First-principles data

According to WC, a B-for-C substitution in TiNbC2 (space group R-3m) (1 of 14 replaced) (remark: doubtful: it includes the strain energy of another functional's geometry) has a substitutional energy of 0.46 eV.